Computed values

Within ωB97M-V//ωB97X-D3(BJ), the product complex of the gas-phase protolysis Al(CH3CH(CH3)O)(CH3)2 + HCl → Al(CH3)2Cl + CH3CH(CH3)OH (spin singlet) (remark: not checked against measurements) is found to have a relative enthalpy at 298 K (vs. separated reactants) of -131.1 kJ/mol.

The reaction Ru* + Hhfac(g) → Ru(hfac)(g) + 0.5 H2(g) at the added Ru atom (originally bonded to 3 Ru) on Ru(0001) with an adatom (1.57 nm² cell) was studied in r2SCAN+rVV10 (remark: not checked against measurements; another spin state is close in energy), where its overall reaction energy per removed atom equals 3.12 eV.

Ta(NH3)Cp(CO) adsorbed on N-terminated ε-TaN(10-11) was studied in RPBE//rev-vdW-DF2 (remark: the same calculation in rev-vdW-DF2 missed its lab check), where its ΔE_form, energy zero set by solid Ta and CH4, H2O, NH3 and H2 gases equals 6.11 eV.

Within ωB97M-V//r2SCAN+rVV10, the reaction InCl3(NMe3)* + NMe3(g) → InCl3(NMe3)2* at a top In atom (originally bonded to 5 O) on bare bixbyite-type In2O3(111) (1.78 nm² supercell) (remark: not checked against measurements; a state may be metastable) is found to have a ligand-uptake reaction energy of -0.16 eV.

Within DFT-HSE06, a Fe(Al) center in α-Al2O3 (R-3c) (-1 charge state, S = 2, near-C1 symmetry) is found to have a net spin magnetization summed over all Al sites of 0.01 electrons, a net spin magnetization summed over all Fe sites of 3.66 electrons and a net spin magnetization summed over all O sites of 0.33 electrons.

O2 adsorbed on bare amorphous InGaZnO4 (coverage 0.86 per nm², intact) was studied in r2SCAN+rVV10 (remark: one small patch, and a learned potential made the glass), where its shortest O_ads–Zn_surf bond distance equals 2.38 Å and its largest change in O-O bond length on adsorption equals 0.002 Å.

Ni interstitial in a-Si3N4 (in the +1 charge state, mean over the most stable site of each cell) was studied in DFT-r2SCAN (remark: a learned potential made the glass; the guest binds to a flaw of the glass in some cells), where its atoms-in-molecules (AIM) charge on Ni equals 0.61 e and its total spin magnetic moment equals 1 Bohr magnetons.

Within DFT (LDA), wurtzite-type Al0.83Sc0.17N with yttrium substituted on 16.7% of the cation sites (single-domain, fully relaxed Al32Sc8Y8N48 supercell, one special quasi-random structure) (remark: the same calculation in r2SCAN+rVV10 missed its lab check) is found to have a d33 of 23.5 pm/V, a d31 of -9.1 pm/V, a d15 of -4.2 pm/V and a d33,f of a substrate-clamped film along the c axis of 11.94 pm/V.

The 12 Zn atoms in amorphous phase of In-Ga-Zn-O with 2:3:1 cation stoichiometry (melt-quench model no. 2, without defects) was studied in DFT-r2SCAN (remark: not checked against measurements; a learned potential made the glass), where its average initial-state Zn 1s binding energy shift of the 9 atoms coordinated by 4 O, relative to the average over all Zn atoms equals -0.05 eV and its average initial-state Zn 1s binding energy shift of the 3 atoms coordinated by 5 O, relative to the average over all Zn atoms equals 0.14 eV.

the neutral complex [GeCl3(OH)] in water (tetrahedral geometry, singlet state) was studied in B3LYP-D4/C-PCM with no outer waters, where its minimum bond length r_min(Ge–Cl) equals 2.142 Å, its maximum Ge–Cl bond length equals 2.152 Å and its germanium–hydroxide bond length equals 1.761 Å.

Within HSE06 on r2SCAN+rVV10 geometries, paired Al_Zr and V_O at the 180° DW on (100) in o-ZrO2 (Pca2_1) (with the tetragonal pattern reversed and the polar layers in register, charge +1, defect at (0, 0, 0) and (-0.25, -0.25, 0.25) of the non-polar parent's cell, 3-fold O site, one defect per 51 Å² of wall, wall moving with oxygen crossing the cation plane) (remark: not checked against measurements) is found to have a clean-wall barrier for an equal wall area of 0.079 eV.

Within DFT-r2SCAN, fcc-Rh(111)/rs-TiN(111)/fcc-Rh(111) with an N-terminated, 11-atomic-layer TiN film (layers given from bottom to top, coincidence supercell of 9:7:9 surface cells, strain ≤ 1.2%, close-packed directions rotated by 19° then 19° from one crystal to the next, leads in twin orientation) (remark: this method missed its lab check; an idealized interface; it has moments that may be an artifact) is found to have a W_ad between the TiN and the upper Rh of 2.03 J/m2.

Within RPBE at r2SCAN's lattice, a H(i)-H(i) pair in β-Si3N4 (P63/m) (charge 0, C3h symmetry, local vibrational mode: the only one, mainly a stretch of H-H) is found to have a harm. freq. of 4431 cm⁻¹.

Within r2SCAN-D4/SMD//B3LYP-D4 with no outer waters, the aqueous equilibrium [Cu(NH3)3(H2O)2]²⁺ + NH3 ⇌ [Cu(NH3)4(H2O)2]²⁺ (remark: the same calculation in ωB97M-V/SMD missed its lab check; the method's mean absolute error on like measurements is 8.8 log units) is found to have a base-10 logarithm of the binding constant K at 25 °C of 4.9.

The nearest metal to an H on metal at interstitial H (charge -1) in amorphous phase of In-Ga-Zn-O with 2:1:1 cation stoichiometry was studied in HSE06 ΔSCF on r2SCAN geometries (remark: not checked against measurements; a learned potential made the glass; some sites include a lasting rearrangement of the glass; most sites probably have a lower form), where its 1σ spread of the Ga 2p core-level binding-energy shift over 7 sites where that atom is Ga equals 0.21 eV, its 1σ spread of the In 3d core-level binding-energy shift over 10 sites where that atom is In equals 0.26 eV and its 1σ spread of the Zn 2p core-level binding-energy shift over 10 sites where that atom is Zn equals 0.22 eV.

Within r2SCAN+rVV10//rev-vdW-DF2, HCOOH* → COOH* + H* on Mo(110) precovered with 10.7 F/nm² (supercell area of 1.12 nm²) (remark: not checked against measurements; the layer rearranges into a higher form than its reference, and a lower one may exist; the layer has a lower arrangement that the search missed) is found to have a ΔE_r (each adsorbed species calculated separately) of -0.55 eV.

A Si dangling bond (backed by two Si and one Ge, a model of the Pb1 centre) near the interface of SiO2 on Si0.5Ge0.5(001) strained to the silicon lattice (1.0 Å into the Si0.5Ge0.5 from interface 1, total charge +1, reaction: Si-H → bare Si + H in a nearby bond) was studied in HSE06 + transition-state theory with a kT/h prefactor (remark: one path at one site in one model; this method missed its lab check), where its log10 of the reverse-reaction rate per second with zero-point vibrational energy correction, 125 °C equals 6.1 and its log10 of the reverse-reaction rate per second with zero-point vibrational energy correction, 400 °C equals 9.1.

The etch step (*Si)(*SiH)2SiF + HF(g) + NH3(g) → (*Si)(*SiH)SiF2 + *SiH2 + NH3(g) (HF breaking the Si-Si chain bond, with NH3 as the proton's relay) on hydrogen-terminated silicon (110) with one Si-H bond per top-layer atom (cell area 1.25 nm²) was studied in r2SCAN+rVV10, where its d(Si–F) of the new bond in the product equals 1.62 Å and its d(Si–H) of the new bond in the product equals 1.50 Å.

Within HSE06 on r2SCAN+rVV10 geometries, V-doped 2H-MoS2 (P63/mmc) with 4.17% of Mo sites substituted (7.7×10²⁰ cm⁻³) (layered bulk crystal, periodic neutral dopants, pristine r2SCAN+rVV10 cell, no SOC) (remark: this method missed its lab check) is found to have a conductivity effective mass of the undoped host with the same number of holes in the rigid-band model of 0.802 m_0 and an unscreened plasma energy of the undoped host in the rigid-band approximation at the same hole concentration of 1.15 eV.

Within DFT-PBEsol, a cluster of 5 Mo atoms on the bare (010) surface of α-MoO3 (no reaction with the surface) (remark: the same calculation in r2SCAN+rVV10 missed its lab check; an atom lies within the surface; a larger cell may hold a lower, longer shape) is found to have an energy of the heaped or upright form less the flat-lying form of -0.70 eV.

A Cu(i) center in zinc-blende GaAs (ground-state configuration in each charge state) was studied in DFT-HSE06, where its Ω_rel for q = +1 with E_F at the valence-band maximum equals 10.0 Å³, its ΔV_rel (q = +1, E_F = E_C) equals 28.7 Å³, its dE_f/dε_∥ ((001) biaxial strain, tension positive, charge state +1, E_F = E_VBM) equals -52 meV/% and its strain derivative of the defect formation energy under uniaxial tension along [110], charge state +1, Fermi level at the VBM equals -25 meV/%.

The reaction Cl* + H* → HCl(g) (recombinative desorption) at neighbouring atoms of two dimers in one row (Si-Cl and C-H) on H/Si(001)-(2×1), H-covered everywhere but the reaction site (2.36 nm² supercell) was studied in rev-vdW-DF2//r2SCAN+rVV10 (remark: r2SCAN+rVV10 missed its lab check on barriers; a higher saddle may lie on the way; a lower path may exist; other bonds change too; the saddle may be that of another motion; the surface rearranged as it relaxed), where its activation barrier equals 3.27 eV, its ΔE‡_rev (adsorbed products) equals 0.07 eV and its overall reaction barrier, maximum energy rise from any state to a subsequent state, including product desorption equals 3.46 eV.

Aluminum diffusing by the vacancy mechanism in zirconium nitride (ZrN) (Fm-3m) (substituting for Zr, as a complex with a vacant Zr site) was studied in optB86b-vdW on r2SCAN geometries (remark: the same calculation in r2SCAN missed its lab check), where its activation energy of diffusion at a fixed vacancy concentration equals 3.81 eV.

Within RPBE, HCHO on a (2×2)-O overlayer at fcc hollows on Ir(111), θ_O = 1/4 ML (coverage 0.98 per nm², reacted: split into CHO (on Ir and O) and H (on Ir), 1 C-H bond opened) (remark: not checked against measurements; other products may be lower) is found to have a reactive adsorption energy relative to the gas-phase molecule (negative = exothermic) of -1.54 eV.